Calculated properties

| crystal | space group | system | functional | ionization energy [eV] |
|---|---|---|---|---|
| RhAsS | P213 | (110) surface, 8.1 Å film | r2SCAN meta-GGA | 4.5 |
| Ag2CuInSe4(100) slab | I-42m | film 3.6 angstroms in thickness | DFT (PBEsol) | 5.7 |
| LaAt3 | Cmcm | two-dimensional structure, 1L nanosheet | GAM | 5.3 |
| Sc3Ga2N5(010) slab | Immm | film 4.4 angstroms in thickness | HISS | 4.9 |
| RuSbAs(010) slab | P21/c | film 12.8 angstroms in thickness | HISS+SOC | 5.4 |
| Ca2W2N5 | C2/m | (110) surface, 14.0 Å film | rMS-RPBEl | 1.6 |
| Fr2KAlCl6(110) slab | Fm-3m | film 7.5 angstroms in thickness | r2SCAN meta-GGA | 6.5 |
| RbLaSe2(11-20) slab | R-3m | film 13.2 angstroms in thickness | r2SCAN meta-GGA | 4.4 |